Q: What does binary-encounter-Bethe (BEB) theory on G0W0 levels//ωB97X-D3(BJ) give for gaseous MoCl2(PMe3) (name: dichloro(trimethylphosphine)molybdenum) (remark: not checked against measurements)?
A: The electron-impact ionization rate coefficient (Maxwellian electrons, kT = 2 eV) is 1.3e-15 m³/s, the electron-impact ionization rate coefficient (Maxwellian electrons, kT = 3 eV) is 8.5e-15 m³/s, the electron-impact ionization rate coefficient (Maxwellian electrons, kT = 5 eV) is 4.7e-14 m³/s and the electron-impact ionization rate coefficient (Maxwellian electrons, kT = 10 eV) is 2.2e-13 m³/s.

Task: estimate the binary-encounter-Bethe (BEB) theory on G0W0 levels//ωB97X-D3(BJ) result for gaseous Sn(MeCp)2 (name: bis(methylcyclopentadienyl)tin) (remark: not checked against measurements).
Answer: electron-impact ionization rate coefficient (Maxwellian electrons, kT = 2 eV) 2.1e-15 m³/s, electron-impact ionization rate coefficient (Maxwellian electrons, kT = 3 eV) 1.3e-14 m³/s, electron-impact ionization rate coefficient (Maxwellian electrons, kT = 5 eV) 6.4e-14 m³/s and electron-impact ionization rate coefficient (Maxwellian electrons, kT = 10 eV) 2.9e-13 m³/s

Q: What does binary-encounter-Bethe (BEB) theory on G0W0 levels//ωB97X-D3(BJ) give for gaseous LaCl2(OtBu) (name: (tert-butoxo)dichlorolanthanum) (remark: not checked against measurements)?
A: The electron-impact ionization rate coefficient (Maxwellian electrons, kT = 2 eV) is 6.1e-16 m³/s, the electron-impact ionization rate coefficient (Maxwellian electrons, kT = 3 eV) is 5.4e-15 m³/s, the electron-impact ionization rate coefficient (Maxwellian electrons, kT = 5 eV) is 3.6e-14 m³/s and the electron-impact ionization rate coefficient (Maxwellian electrons, kT = 10 eV) is 1.9e-13 m³/s.

Task: estimate the binary-encounter-Bethe (BEB) theory on G0W0 levels//ωB97X-D3(BJ) result for gaseous RhMe(CO)4 (name: tetracarbonyl(methyl)rhodium) (remark: not checked against measurements).
Answer: electron-impact ionization rate coefficient (Maxwellian electrons, kT = 2 eV) 5.9e-16 m³/s, electron-impact ionization rate coefficient (Maxwellian electrons, kT = 3 eV) 4.2e-15 m³/s, electron-impact ionization rate coefficient (Maxwellian electrons, kT = 5 eV) 2.6e-14 m³/s and electron-impact ionization rate coefficient (Maxwellian electrons, kT = 10 eV) 1.3e-13 m³/s

Q: What does binary-encounter-Bethe (BEB) theory on G0W0 levels//ωB97X-D3(BJ) give for gaseous PtHMe3 (name: hydridotrimethylplatinum) (remark: not checked against measurements)?
A: The electron-impact ionization rate coefficient (Maxwellian electrons, kT = 2 eV) is 7e-16 m³/s, the electron-impact ionization rate coefficient (Maxwellian electrons, kT = 3 eV) is 4.9e-15 m³/s, the electron-impact ionization rate coefficient (Maxwellian electrons, kT = 5 eV) is 2.9e-14 m³/s and the electron-impact ionization rate coefficient (Maxwellian electrons, kT = 10 eV) is 1.4e-13 m³/s.

Q: What does binary-encounter-Bethe (BEB) theory on G0W0 levels//ωB97X-D3(BJ) give for gaseous HSO2 (name: hydridodioxosulfur) (remark: not checked against measurements)?
A: The electron-impact ionization rate coefficient (Maxwellian electrons, kT = 2 eV) is 6.3e-17 m³/s, the electron-impact ionization rate coefficient (Maxwellian electrons, kT = 3 eV) is 6.7e-16 m³/s, the electron-impact ionization rate coefficient (Maxwellian electrons, kT = 5 eV) is 5.5e-15 m³/s and the electron-impact ionization rate coefficient (Maxwellian electrons, kT = 10 eV) is 3.4e-14 m³/s.

Task: estimate the binary-encounter-Bethe (BEB) theory on G0W0 levels//ωB97X-D3(BJ) result for gaseous Ag(N2) (name: (dinitrogen)silver) (remark: not checked against measurements).
Answer: electron-impact ionization rate coefficient (Maxwellian electrons, kT = 2 eV) 7.5e-16 m³/s, electron-impact ionization rate coefficient (Maxwellian electrons, kT = 3 eV) 3.7e-15 m³/s, electron-impact ionization rate coefficient (Maxwellian electrons, kT = 5 eV) 1.7e-14 m³/s and electron-impact ionization rate coefficient (Maxwellian electrons, kT = 10 eV) 7e-14 m³/s

Task: estimate the binary-encounter-Bethe (BEB) theory on G0W0 levels//ωB97X-D3(BJ) result for gaseous Ru(allyl)Cl(CO)3 (name: (allyl)tricarbonylchlororuthenium) (remark: not checked against measurements).
Answer: electron-impact ionization rate coefficient (Maxwellian electrons, kT = 2 eV) 7.7e-16 m³/s, electron-impact ionization rate coefficient (Maxwellian electrons, kT = 3 eV) 5.7e-15 m³/s, electron-impact ionization rate coefficient (Maxwellian electrons, kT = 5 eV) 3.5e-14 m³/s and electron-impact ionization rate coefficient (Maxwellian electrons, kT = 10 eV) 1.8e-13 m³/s

Task: estimate the binary-encounter-Bethe (BEB) theory on G0W0 levels//ωB97X-D3(BJ) result for gaseous MnCl(CO) (name: carbonylchloromanganese) (remark: not checked against measurements).
Answer: electron-impact ionization rate coefficient (Maxwellian electrons, kT = 2 eV) 3.6e-16 m³/s, electron-impact ionization rate coefficient (Maxwellian electrons, kT = 3 eV) 2.5e-15 m³/s, electron-impact ionization rate coefficient (Maxwellian electrons, kT = 5 eV) 1.4e-14 m³/s and electron-impact ionization rate coefficient (Maxwellian electrons, kT = 10 eV) 7.1e-14 m³/s

Task: estimate the binary-encounter-Bethe (BEB) theory on G0W0 levels//ωB97X-D3(BJ) result for gaseous RuH2(CO) (name: carbonyldihydridoruthenium) (remark: not checked against measurements).
Answer: electron-impact ionization rate coefficient (Maxwellian electrons, kT = 2 eV) 5.4e-16 m³/s, electron-impact ionization rate coefficient (Maxwellian electrons, kT = 3 eV) 3.6e-15 m³/s, electron-impact ionization rate coefficient (Maxwellian electrons, kT = 5 eV) 1.9e-14 m³/s and electron-impact ionization rate coefficient (Maxwellian electrons, kT = 10 eV) 8.6e-14 m³/s

Task: estimate the binary-encounter-Bethe (BEB) theory on Hartree-Fock orbitals with an ωB97M-V threshold result for gaseous Pt(O2CH) (name: (formato)platinum) (remark: not checked against measurements; its ionization threshold is unsure).
Answer: electron-impact ionization rate coefficient (Maxwellian electrons, kT = 2 eV) 2.8e-16 m³/s and electron-impact ionization rate coefficient (Maxwellian electrons, kT = 3 eV) 2.3e-15 m³/s

Q: What does binary-encounter-Bethe (BEB) theory on G0W0 levels//ωB97X-D3(BJ) give for gaseous Zr(vinyl)4 (name: tetravinylzirconium) (remark: not checked against measurements)?
A: The electron-impact ionization rate coefficient (Maxwellian electrons, kT = 2 eV) is 1.1e-15 m³/s, the electron-impact ionization rate coefficient (Maxwellian electrons, kT = 3 eV) is 7.9e-15 m³/s, the electron-impact ionization rate coefficient (Maxwellian electrons, kT = 5 eV) is 4.5e-14 m³/s and the electron-impact ionization rate coefficient (Maxwellian electrons, kT = 10 eV) is 2.1e-13 m³/s.

Q: What does binary-encounter-Bethe (BEB) theory on Hartree-Fock orbitals with an ωB97M-V threshold give for gaseous VO(OH)2 (name: dihydroxooxovanadium) (remark: not checked against measurements; its ionization threshold is unsure)?
A: The electron-impact ionization rate coefficient (Maxwellian electrons, kT = 2 eV) is 8.2e-17 m³/s, the electron-impact ionization rate coefficient (Maxwellian electrons, kT = 3 eV) is 8e-16 m³/s and the electron-impact ionization rate coefficient (Maxwellian electrons, kT = 5 eV) is 6.4e-15 m³/s.

Task: estimate the binary-encounter-Bethe (BEB) theory on G0W0 levels//ωB97X-D3(BJ) result for gaseous Rh(C5Me5)(CO) (name: carbonyl(pentamethylcyclopentadienyl)rhodium) (remark: not checked against measurements; a ground state's spin is unsure).
Answer: electron-impact ionization rate coefficient (Maxwellian electrons, kT = 2 eV) 2.6e-15 m³/s, electron-impact ionization rate coefficient (Maxwellian electrons, kT = 3 eV) 1.3e-14 m³/s, electron-impact ionization rate coefficient (Maxwellian electrons, kT = 5 eV) 6.5e-14 m³/s and electron-impact ionization rate coefficient (Maxwellian electrons, kT = 10 eV) 2.9e-13 m³/s

Q: What does binary-encounter-Bethe (BEB) theory on G0W0 levels//ωB97X-D3(BJ) give for gaseous AlCl2(iPr-amd) (name: dichloro(N,N'-diisopropylacetamidinato)aluminium) (remark: not checked against measurements)?
A: The electron-impact ionization rate coefficient (Maxwellian electrons, kT = 2 eV) is 7.4e-16 m³/s, the electron-impact ionization rate coefficient (Maxwellian electrons, kT = 3 eV) is 6.5e-15 m³/s, the electron-impact ionization rate coefficient (Maxwellian electrons, kT = 5 eV) is 4.5e-14 m³/s and the electron-impact ionization rate coefficient (Maxwellian electrons, kT = 10 eV) is 2.4e-13 m³/s.

Task: estimate the binary-encounter-Bethe (BEB) theory on G0W0 levels//ωB97X-D3(BJ) result for gaseous AlH3(NCMe) (name: (acetonitrile)trihydridoaluminium) (remark: not checked against measurements).
Answer: electron-impact ionization rate coefficient (Maxwellian electrons, kT = 2 eV) 4e-16 m³/s, electron-impact ionization rate coefficient (Maxwellian electrons, kT = 3 eV) 3e-15 m³/s, electron-impact ionization rate coefficient (Maxwellian electrons, kT = 5 eV) 1.8e-14 m³/s and electron-impact ionization rate coefficient (Maxwellian electrons, kT = 10 eV) 8.5e-14 m³/s